Computed values

* In2GaAsP2(010) slab (No. 9), 12.3 Å thick film: r²SCAN+D3(BJ) electron affinity 4.0 eV